First-principles data

With ωB97M-V//ωB97X-D3(BJ), we obtain for gaseous ClF (name: chlorine monofluoride) a Cl 3p character of the excess-electron orbital in the relaxed anion of 89 %, a F 2p character of the excess-electron orbital in the relaxed anion of 9 % and a √⟨r²⟩ of the excess-electron orbital at the anion's equilibrium structure of 1.3 angstrom.

Calculations on gaseous SiCl3(dmp) (name: trichloro(3-dimethylaminopropyl)silane) with ωB97M-V//ωB97X-D3(BJ) yield a Cl 3p character of the excess-electron orbital in the relaxed anion of 33 %, a Si 3p character of the excess-electron orbital in the relaxed anion of 28 %, a Si 3s character of the excess-electron orbital in the relaxed anion of 26 %, a proportion of the additional electron's orbital in the relaxed negative ion not described by the free atoms' occupied shells of 4 % and a √⟨r²⟩ of the excess-electron orbital at the anion's equilibrium structure of 2.2 angstrom.

With ωB97M-V//ωB97X-D3(BJ), we obtain for gaseous TeCl4 (name: tellurium tetrachloride) a Cl 3p character of the excess-electron orbital in the relaxed anion of 47 %, a Te 5p character of the excess-electron orbital in the relaxed anion of 45 %, a Te 5s character of the excess-electron orbital in the relaxed anion of 5 % and a √⟨r²⟩ of the excess-electron orbital at the anion's equilibrium structure of 2.2 angstrom.

With ωB97M-V//ωB97X-D3(BJ), we obtain for gaseous IrO2Cl2 (name: dichlorodioxoiridium) a Cl 3p character of the excess-electron orbital in the relaxed anion of 55 %, an Ir 5d character of the excess-electron orbital in the relaxed anion of 44 % and a √⟨r²⟩ of the excess-electron orbital at the anion's equilibrium structure of 2.1 angstrom.

Calculations on gaseous SnFCl2 (name: dichlorofluorotin) with ωB97M-V//ωB97X-D3(BJ) yield a Cl 3p character of the excess-electron orbital in the relaxed anion of 35 %, a Sn 5s character of the excess-electron orbital in the relaxed anion of 34 %, a Sn 5p character of the excess-electron orbital in the relaxed anion of 21 %, a F 2p character of the excess-electron orbital in the relaxed anion of 7 % and a √⟨r²⟩ of the excess-electron orbital at the anion's equilibrium structure of 2.1 angstrom.